| Compound | Symmetry | Case | Method | Remark | Result |
|---|---|---|---|---|---|
| bare Mo(110) | - | gain peak (mostly the C-O stretch of O bonded to C and two Mo; the lower in wavenumber of 2 such) in the infrared difference spectrum (after less before, reacting groups only, field normal to the surface, 20 cm-1 line width) of the step CoCp(CO)2 → Co(C5H5)(CO)* + CO*, 1.1 nm² cell | r2SCAN+rVV10 | not checked against measurements; the product may have lower forms | increase in IIR per cell, reported as one line of the same peak amplitude 4.6 km/mol |
| S in-diffusion saddle point for the Si termination of PtSi(011) | - | axes b < a < c, 1.3 S atoms/nm², between its most stable site on the surface and that up to 2.37 Å deep | rev-vdW-DF2 | the saddle leads to a state with a displaced host atom | wavenumber ν̃ of the lower of two localised S modes across the path in a static lattice 289 cm⁻¹; S local vibrational mode (LVM) frequency, higher of two normal to the migration path, host frozen 325 cm⁻¹ |
| amorphous SiO2 with 4.1 OH per nm² | - | etch step (*O)SiF3 + CHF3(g) → *OCHF2 + SiF4(g) (CHF3 breaking the last Si-O back bond; once the site has reacted with 2 HF), at the Si that starts bonded to F at 1.56, F at 1.57, F at 1.57 and O at 1.60 Å, whose 1.60 Å bond breaks, 1.45 nm² cell | transition-state theory on HSE06-D3(BJ)//r2SCAN+rVV10 with a ωB97M-V cluster correction | r2SCAN+rVV10 missed its lab check on barriers; one patch of a glass that a learned potential made; one site of one small amorphous model; the saddle may be that of another motion; the surface is metastable, as it has a lower form | log10 of the rate of passage through the TS in s⁻¹ per free site from the gas-phase reactant at 1 Torr and 25 °C -30.2; log10 of the rate of passage through the TS in s⁻¹ per free site from the gas-phase reactant at 1 Torr and 250 °C -16.5; log10 of the rate of passage through the TS in s⁻¹ per free site from the gas-phase reactant at 1 Torr and 600 °C -9.0; base-10 logarithm of the first-order rate constant in s⁻¹ for reaction of the adsorbed reactant at 25 °C -23.0; base-10 logarithm of the first-order rate constant in s⁻¹ for reaction of the adsorbed reactant at 250 °C -7.8; base-10 logarithm of the first-order rate constant in s⁻¹ for reaction of the adsorbed reactant at 600 °C 0.3 |
| the third intermediate in the aqueous cleavage of the Si-Si bond of Si(SiH3)(OH)2-SiH3 (a cluster model of silicon) by HF2⁻ | - | 4 further explicit waters, etchant at 1 mol/L, associative path; at this point: with the bond broken and a new group on the center | ωB97M-V/SMD//B3LYP-D4 | - | intrinsic atomic orbital partial charge on the central silicon atom 1.57 e; IAO charge on the leaving Si -0.24 e; Si-F Wiberg bond order (new bond) 0.61 |
| reaction 1/2 [ScBr3]2(g) + 15/2 SiH2I2(g) → ScSi(s) + 5 SiHI3(g) + 3/2 SiBr2(g) + 5 H2(g) | - | - | ωB97M(2) with measured sublimation enthalpies and rev-vdW-DF2's formation energy of the solid | the same calculation in ωB97M-V missed its lab check | ΔHr at 298 K 3.29 eV |
| Cl-covered AlN(10-10) at a coverage of 13.0 Cl atoms/nm², starting from the clean surface | - | 0.93 nm² cell | r2SCAN+rVV10 | a rebuilt layer, which a real surface needn't reach | ⟨q_Bader⟩ before modification, lifted surface Al bonded to 4 added Cl 2.50 e; mean Bader charge after the modification, lifted surface Al bonded to 4 Cl of the added atoms 2.46 e |
| amorphous In-Ga oxide (In:Ga = 1:5) | - | O atom (of a hydroxyl; neighbours Ga at 1.85 Å (which has 4 O), In at 2.12 Å (6 O); H at 1.019 Å; 1.02 Å from the defect) at interstitial H (charge +1; as a hydroxyl; nearest metals Ga at 2.4 Å, Ga at 2.5 Å, In at 2.5 Å, Ga at 2.7 Å and Ga at 3.3 Å) | LAK ΔSCF on r2SCAN geometries | a learned potential made the glass; without the cell's charged background, about 0.2 eV higher per unit of positive charge | oxygen 1s core-level binding energy minus its mean value in the film without defects 0.81 eV |
| MgO (magnesium oxide) | - | Pd interstitial, in the lowest form on its migration path | DFT-PBEsol | not checked against measurements | lowest principal value of the defect elastic dipole, q = +2, Fermi energy at the valence-band maximum (expansion positive) 13.1 eV; median eigenvalue of Pij for q = +2 and EF = Ev (positive = lattice expansion) 38.0 eV; highest elastic dipole principal value for the defect with charge +2, Fermi level at the top of the valence band (expansion positive) 42.7 eV |
| gas-phase formation of a rearranged NiPr₂⁺ ion via e⁻ + TeCl(NiPr₂) → TeCl + NiPr₂⁺ + 2e⁻ | - | - | B2GP-PLYP-D3(BJ)//ωB97X-D3(BJ) | not checked against measurements | thermochemical threshold at 0 K 6.65 eV |
| gas-phase dissociative electron attachment e⁻ + AsMe2(OiPr) → AsMe(OiPr)⁻ + CH3 | - | - | r2SCAN-D4//ωB97X-D3(BJ) | not checked against measurements | thermochemical threshold at 0 K 1.78 eV |
| gaseous SiMeCl2 | - | name: dichloro(methyl)silicon | binary-encounter-Bethe (BEB) theory on G0W0 levels//ωB97X-D3(BJ) | not checked against measurements | total electron-impact ionization cross section Q_ion(10 eV) 0.144 Å²; total electron-impact ionization cross section Q_ion(12 eV) 0.397 Å²; total electron-impact ionization cross section Q_ion(15 eV) 1.91 Å²; total electron-impact ionization cross section Q_ion(20 eV) 5.20 Å²; total electron-impact ionization cross section Q_ion(30 eV) 9.55 Å²; total electron-impact ionization cross section Q_ion(50 eV) 12.8 Å² |
| bixbyite In2O3 | Ia-3 | Na on In's site, C2-symmetric In site, charge -2, no free-carrier scattering, 1e20 defects/cm³ | PBEsol (partly with r2SCAN force constants) + T-matrix and Boltzmann transport | the same calculation in r2SCAN missed its lab check on dopants that give free carriers; the defect's scattering is probably a little low; the change in the bonds probably reaches beyond the atoms calculated | mode-averaged phonon-defect scattering rate at 0.5 THz with only the interatomic force constants (IFCs) perturbed 0.021 ns⁻¹; mode-averaged phonon-defect scattering rate at 1 THz with only the interatomic force constants (IFCs) perturbed 0.35 ns⁻¹; mode-averaged phonon-defect scattering rate at 1.5 THz with only the interatomic force constants (IFCs) perturbed 2.2 ns⁻¹; mode-averaged phonon-defect scattering rate at 2 THz with only the interatomic force constants (IFCs) perturbed 18 ns⁻¹; mode-averaged phonon-defect scattering rate at 3 THz with only the interatomic force constants (IFCs) perturbed 66 ns⁻¹; mode-averaged phonon-defect scattering rate at 4 THz with only the interatomic force constants (IFCs) perturbed 74 ns⁻¹ |
| monoclinic hafnia | No. 14 | H-Sr pair (Hᵢ–Sr_Hf), charge 0, spin 1/2, about C1 symmetry, nucleus: Sr with 7 O at 2.30 to 2.49 Å and 1 H at 2.75 Å, part of the defect, 2.36 Å from the atom with the most spin | r2SCAN on HSE06 geometries | this charge is never the stable one; the sign means little, as η is near 1 | ⁸⁷Sr quadrupole coupling e²Qq/h -80.3 MHz |
| CaF2 | Fm-3m | Pb on Ca's site | DFT-r2SCAN | this charge state isn't settled | nearest-neighbour Pb–F distance, charge state -4 3.10 angstrom; distance of the Pb atom from the lattice site, charge -4 0.77 angstrom |
| P on Si's site with added H near the interface of HfO2/SiO2 on Si(001) | - | 7.2 Å into the Si from interface 1, the upper (001) face of Si against SiO2 | DFT-HSE06 | one site in one model; the passivant doesn't stay bonded at the defect; this method missed its lab check | (+2/0) charge transition level above the Si VBM 0.30 eV |
| clean Ir(111) | - | band of the Ir-C stretch of CH2 bonded to C and Ir (mixed with the skeletal bend at CH2 bonded to two C; one mode per cell) at the reacting site after the step Ru(EtCp)2 → C14H17Ru* + H* (Ru(EtCp)2 dissociates at a C-H bond of an ethyl's CH3), 1.0 nm² cell | rev-vdW-DF2 | the product may have lower forms | average length of the bonds undergoing the stretching vibration 2.139 angstrom |